{"formula": "monoclinic ZrO₂", "sg": "P2₁/c", "case": "nearest-neighbor N_O–Y_Zr pair, charge +3, at a 3-fold site of O, C1 symmetry, local vibrational mode: the 2nd highest of 2, an asymmetric O-N-O stretch", "xc": "r2SCAN", "kinetic energy distribution (KED) fraction for the N atom in the defect": 0.60, "normalized kinetic energy distribution (KED) weight in the mode for a neighboring O atom 1.37 Å away from the defect's N": 0.22, "normalized kinetic energy distribution (KED) weight in the mode for a neighboring O atom 1.35 Å away from the defect's N": 0.13}
{"formula": "wurtzite GaN", "sg": "P6₃mc", "case": "nearest-neighbor Al_Ga–Nᵢ pair, charge +1, Cs symmetry, local vibrational mode: the 6th highest of 6, in a phonon gap", "xc": "r2SCAN", "kinetic energy distribution (KED) fraction for the Al atom in the defect": 0.44, "normalized kinetic energy distribution (KED) weight in the mode for a neighboring N atom 1.85 Å away from the defect's Al": 0.09, "modal KE fraction (nearby Ga, higher value of 2)": 0.07, "modal KE fraction (nearby Ga, lower value of 2)": 0.06, "mode kinetic energy fraction on N at 1.86 Å from the defect Al atom (higher value of 2 such neighbors)": 0.04, "fractional contribution to the mode's kinetic energy from the smaller contributor of 2 nitrogen atoms 1.86 Å from the defect's aluminum": 0.03}
{"formula": "diamond-cubic Ge", "sg": "Fd-3m", "case": "Ga on Ge's site next to N on Ge's site, at the measured lattice, charge 0, C3v symmetry, local vibrational mode: the 2nd highest of 2", "xc": "r2SCAN", "kinetic energy distribution (KED) fraction for the N atom in the defect": 0.91, "fraction of the mode's kinetic energy on a Ge atom 2.10 Å from the defect's N atom (largest fraction among 3 such atoms)": 0.02, "fraction of the mode's kinetic energy on a Ge atom 2.10 Å from the defect's N atom (2nd largest fraction among 3 such atoms)": 0.02, "fraction of the mode's kinetic energy on a Ge atom 2.10 Å from the defect's N atom (3rd largest fraction among 3 such atoms)": 0.02, "angle between ⟨111⟩ and the displacement of the defect N atom [deg]": 1}